Calculated properties

| Formula | System | Method | Remark | Defect-induced initial-state Ti 2p binding-energy shift averaged over 4 atoms 3.5 Å from the defect center [eV] | Defect-induced initial-state Ti 2p binding-energy shift averaged over 2 atoms 3.7 Å from the defect center [eV] |
|---|---|---|---|---|---|
| Ti3AlC(001)/m-HfO2(001)/Ti3AlC(001) stack | interstitial F (4.1 Å into the electrode from the electrode's outer plane; nearest its centre are F at 0.0 Å, Al at 1.9 Å and Ti at 2.1 Å) in a stack | PBEsol on r2SCAN geometries | atoms' shifts narrowly missed their lab check; one small model of the interface; the stack's own moments are left out | -0.01 | 0.04 |